amorphous SiO2 with 4.1 OH per nm², bis(ethylbenzene)molybdenum adsorbed on a full inhibitor layer of acetic acid (bound by AcOH + OH* → C2H3O2* + H2O; 3.4 per nm²), less one molecule per cell,, 1.45 nm² cell, gas at 10 Pa / transition-state theory on r²SCAN+rVV10 (remark: not checked against measurements; a structure isn't fully relaxed; one patch of a glass that a learned potential made; the slab has a lower form; with estimated vibrations) / log10 of the equilibrium fractional coverage of the molecular (non-dissociated) precursor state at 250 °C, ignoring its reactions: -8.9